First-principles data

Within DFT (r2SCAN), CaCuAs2O7 (space group P21/c) is found to have a pressure coefficient of the highest-frequency mode of 6.2 cm-1/GPa, a Gruneisen parameter of the highest phonon mode of 0.53, a min. Grüneisen γ (modes ≥ 50 cm-1) of -0.2 and a bulk modulus of 80 GPa.

Ti2Sc2O7 (space group C2/m, monoclinic) was studied in DFT (r2SCAN), where its pressure coefficient of the highest-frequency mode equals 6.3 cm-1/GPa, its Gruneisen parameter of the highest phonon mode equals 1.01, its min. Grüneisen γ (modes ≥ 50 cm-1) equals -4.2 and its bulk modulus equals 143 GPa.

Zn6Mo (space group Fm-3m, cubic) was studied in DFT (r2SCAN), where its pressure coefficient of the highest-frequency mode equals 5.1 cm-1/GPa, its Gruneisen parameter of the highest phonon mode equals 2.20, its min. Grüneisen γ (modes ≥ 50 cm-1) equals -0.2 and its bulk modulus equals 109 GPa.

Zr5Sb4 (space group P63/mcm) was studied in DFT (r2SCAN), where its pressure coefficient of the highest-frequency mode equals 3.9 cm-1/GPa, its Gruneisen parameter of the highest phonon mode equals 1.73, its min. Grüneisen γ (modes ≥ 50 cm-1) equals 1.0 and its bulk modulus equals 113 GPa.

SnLa (space group Cmcm, orthorhombic) was studied in DFT (r2SCAN), where its pressure coefficient of the highest-frequency mode equals 5.0 cm-1/GPa, its Gruneisen parameter of the highest phonon mode equals 2.10, its min. Grüneisen γ (modes ≥ 50 cm-1) equals 1.2 and its bulk modulus equals 59 GPa.

Within r2SCAN+rVV10, Cs3Lu2Cl9 (space group R-3c) is found to have a pressure coefficient of the highest-frequency mode of 8.8 cm-1/GPa, a Gruneisen parameter of the highest phonon mode of 0.54, a min. Grüneisen γ (modes ≥ 50 cm-1) of 0.3 and a bulk modulus of 18 GPa.

Within DFT (r2SCAN), Ta7BiO19 (space group P-6c2, hexagonal) is found to have a pressure coefficient of the highest-frequency mode of 4.5 cm-1/GPa, a Gruneisen parameter of the highest phonon mode of 0.92, a min. Grüneisen γ (modes ≥ 50 cm-1) of -2.11 and a bulk modulus of 200 GPa.

IrNiSr2O6 (space group P1, triclinic) was studied in r2SCAN+U, where its pressure coefficient of the highest-frequency mode equals 5.5 cm-1/GPa, its Gruneisen parameter of the highest phonon mode equals 1.10, its min. Grüneisen γ (modes ≥ 50 cm-1) equals 0.47 and its bulk modulus equals 151 GPa.

Y2CuO4 (space group Cmce) was studied in DFT (r2SCAN), where its pressure coefficient of the highest-frequency mode equals 3.8 cm-1/GPa, its Gruneisen parameter of the highest phonon mode equals 0.85, its min. Grüneisen γ (modes ≥ 50 cm-1) equals -2.33 and its bulk modulus equals 142 GPa.

Ti3O5 (space group C2/m, monoclinic) was studied in r2SCAN+U, where its pressure coefficient of the highest-frequency mode equals 1.2 cm-1/GPa, its Gruneisen parameter of the highest phonon mode equals 0.23, its min. Grüneisen γ (modes ≥ 50 cm-1) equals -0.29 and its bulk modulus equals 144 GPa.

GaBa2SbO6 (space group Fm-3m, cubic) was studied in DFT (r2SCAN), where its pressure coefficient of the highest-frequency mode equals 7.5 cm-1/GPa, its Gruneisen parameter of the highest phonon mode equals 1.66, its min. Grüneisen γ (modes ≥ 50 cm-1) equals 1.03 and its bulk modulus equals 159 GPa.

Within DFT (r2SCAN), Be5Au (space group F-43m, cubic) is found to have a pressure coefficient of the highest-frequency mode of 7.0 cm-1/GPa, a Gruneisen parameter of the highest phonon mode of 1.22, a min. Grüneisen γ (modes ≥ 50 cm-1) of 1.15 and a bulk modulus of 144 GPa.

Within r2SCAN+U, GaNiAgF6 (space group P-31c, trigonal) is found to have a pressure coefficient of the highest-frequency mode of 5.2 cm-1/GPa, a Gruneisen parameter of the highest phonon mode of 0.51, a min. Grüneisen γ (modes ≥ 50 cm-1) of -1.3 and a bulk modulus of 52 GPa.

Within r2SCAN+rVV10, InNaK2As2 (space group Ibam, orthorhombic) is found to have a pressure coefficient of the highest-frequency mode of 11.2 cm-1/GPa, a Gruneisen parameter of the highest phonon mode of 1.33, a min. Grüneisen γ (modes ≥ 50 cm-1) of 0.6 and a bulk modulus of 25 GPa.

Within DFT (r2SCAN), Ta4SrO11 (space group P6322, hexagonal) is found to have a pressure coefficient of the highest-frequency mode of 4.8 cm-1/GPa, a Gruneisen parameter of the highest phonon mode of 0.98, a min. Grüneisen γ (modes ≥ 50 cm-1) of -2.0 and a bulk modulus of 185 GPa.

Ga5Co4Mn (space group P4/mmm, tetragonal) was studied in DFT (r2SCAN), where its pressure coefficient of the highest-frequency mode equals 2.7 cm-1/GPa, its Gruneisen parameter of the highest phonon mode equals 1.61, its min. Grüneisen γ (modes ≥ 50 cm-1) equals 1.6 and its bulk modulus equals 153 GPa.